{"compound": "interstitial H in amorphous In2O3 (in cells of 150 atoms)", "system": "Fermi level at the conduction band minimum, against ½H2", "method": "HSE06", "remark": "a learned potential made the glass; not checked against measurements", "inter-sample standard deviation of the defect formation energy at its most stable site, charge +1 [eV]": 0.10, "sample-to-sample spread (1σ) in the formation energy at the most stable site for charge -1, taking only the hydride form for charge -1 [eV]": 0.23}